Simulation summary

| compound | symmetry | theory | number of 2p electrons per nitrogen atom in filled states | band center ε_2p − E_VBM of occupied N states [eV] | number of 4p electrons per selenium atom in filled states | band center ε_4p − E_VBM of occupied Se states [eV] | number of 3p electrons per sulfur atom in filled states | band center ε_3p − E_VBM of occupied S states [eV] |
|---|---|---|---|---|---|---|---|---|
| triclinic C13H17NO3SSe2 | P-1 | r²SCAN+rVV10 | 3.8 | -5.77 | 4.0 | -2.55 | 1.5 | -8.35 |